Simulation summary

Si28B6P4O75 glass (a borophosphosilicate with Si, B and P in the atomic proportions 14:3:2), reaction P=O + H2 → P(H)-OH of one molecule with one P=O bond, at one 1.45 Å bond picked as typical, with the attacked P bonded to O at 1.45, O at 1.57, O at 1.57 and O at 1.58 Å, and the double bond's O to 1 P, in the product by r2SCAN+rVV10 (remark: the glass is a bond-switching model) → attacked P···double-bond O distance 1.60 Å, distance of the molecule's attacking hydrogen atom from the attacked phosphorus atom 1.41 Å, distance d(H–H) between the molecule's attacking atom and the atom being transferred 3.00 Å, double-bond O···transferred H distance 0.98 Å